Within PBEsol ΔSCF on HSE06 geometries, a Si atom (bonded to 3 Si at 2.35 to 2.39 Å; 2.1 Å from the defect's centre; 0.7 Å into the Si0.5Ge0.5 from the interface) at a Si vacancy (charge -1; spin moment 1 μB; 2.1 Å into the Si0.5Ge0.5 from the interface) in a stack of pseudomorphic Si0.5Ge0.5 on Si(001) (remark: atoms' shifts narrowly missed their lab check; one small model of the interface; includes a move of the unpaired electrons, which photoemission may not show; the frozen core made Si's shifts 12% too large in test molecules) is found to have a Si 2p core-level shift due to final-state screening, measured from the interior average of the Si₀.₅Ge₀.₅ with the defect absent of -0.35 eV.